Simulation summary

| crystal | space group | system | method | mean atomic volume [Å3/atom] |
|---|---|---|---|---|
| Ge2Mo2TaTi | P4mm, tetragonal | - | DFT-LDA | 15.6 |
| V4PdSi5 | P4/mmm | - | r2SCAN+SOC | 13.0 |
| OTa6 | C2/m, monoclinic | -1.2% equibiaxial strain in (001) | SevenNet-0 (machine-learned potential) | 16.6 |
| LiNa5Sb2 | P4/mmm, tetragonal | - | r2SCAN meta-GGA | 25.1 |